At the r²SCAN level, trigonal H2 N1 Sc2 (No. 164) shows a N quadrupolar coupling magnitude of 0.026 MHz, a frequency of the uppermost N NQR line of 0.020 MHz, a H-site V<sub>zz</sub> of 0.11 ×10²¹ V/m², a hydrogen electric field gradient (EFG) asymmetry parameter of 0.00, a H quadrupolar coupling magnitude of 0.0074 MHz and a frequency of the uppermost H NQR line of 0.0055 MHz.
According to r²SCAN, cubic Co6 Sb1 Y12 (No. 204) has a density of states at the Fermi energy including spin-orbit interaction of 0.53 per eV per atom.
According to r²SCAN+rVV10, triclinic C<sub>13</sub>H<sub>11</sub>ClN<sub>2</sub>O<sub>7</sub> (No. 2) has a V/N of 10.1 Å^3/atom.
According to r²SCAN, hexagonal Bi3 N1 Zr5 (No. 193) has an avg. Bader charge (Zr) of 1.24 e, an avg. Bader charge (Bi) of -1.45 e and an avg. Bader charge (N) of -1.87 e.
According to r²SCAN, trigonal C1 Ir2 N1 V4 (No. 164) has an avg. Bader charge (V) of 1.37 e, an avg. Bader charge (Ir) of -1.02 e, an avg. Bader charge (C) of -1.74 e and an avg. Bader charge (N) of -1.72 e.
According to r²SCAN, tetragonal Sb1 Sc1 Ti1 (No. 139) has a calculated energy band gap of 0.00 eV.
According to r²SCAN+rVV10, triclinic C<sub>20</sub>H<sub>20</sub>N<sub>2</sub>O<sub>8</sub> (No. 2) has a calculated energy band gap of 3.33 eV.
According to r²SCAN, cubic O7 Pt2 Sc2 (No. 227) has a band gap pressure coefficient of 15.6 meV/GPa, a calculated dE_g/d ln V of -3.53 eV, a calculated logarithmic volume derivative of the minimum direct bandgap of -4.28 eV and a K of 226 GPa.
According to r²SCAN, Pr3SiN3Se2 (R-3) has a ΔH<sub>f</sub> of -1.82 eV/atom.
At the r²SCAN+rVV10 level, Cs4CeAc3Se8 (R-3m) shows a V/N of 37.4 Å^3/atom.
At the r²SCAN level, orthorhombic Co3 Cu1 Ti4 (No. 47) shows an avg. Bader charge (Ti) of 1.31 e, an avg. Bader charge (Co) of -1.34 e and an avg. Bader charge (Cu) of -1.21 e.
According to r²SCAN, orthorhombic Ag1 Hf2 Zn3 (No. 69) has an avg. Bader vol. (Hf) of 15.7 Å3, an avg. Bader vol. (Ag) of 20.8 Å3 and an avg. Bader vol. (Zn) of 16.8 Å3.